* Ca2SiSe2S2 [Cc, #9]: DFT (PBEsol) mean atomic volume 23.6 A^3/atom
* Cd2AsI [I-42d, #122]: r²SCAN+SOC mean atomic volume 34.0 A^3/atom
* Y2PdTe [R-3m]: SevenNet-0 (machine-learned potential) minimum optical phonon frequency ω_min at the Γ point (imaginary modes negative) 89.53 cm^-1
* Al4Sb3As [R-3m, #166], under 1.5 GPa: r2SCAN meta-GGA unit-cell edge length a 3.878 Å, lattice parameter c 39.95 Å, density ρ 5.249 g/cm3, mean NN distance 2.751 Å, shortest Al–X distance (X in the first shell) 2.653 Å, maximum distance from Al to its first-shell neighbors 2.876 Å
* Nb2PdSi2 [Immm], +1.5% uniaxial strain along [100]: r2SCAN meta-GGA (remark: without LO-TO splitting) highest Γ-point phonon frequency 482 cm^-1
* Zr3GeO8 [P-43m, #215]: MACE-MPA-0 (machine-learned potential) aggregate compressional wave velocity VP 7.621 km/s, S-wave velocity of the polycrystalline material 3.740 km/s, ΘD (elastic) 558.1 K
* Ti3VC3N [Amm2, #38]: r2SCAN meta-GGA electronic density of states near the Fermi level (within about 0.2 eV) 0.363 states/eV per atom
* Al4B2N4AsP [Cm, #8]: PET-OMat-S (machine-learned potential) ΔEf -0.78 eV/atom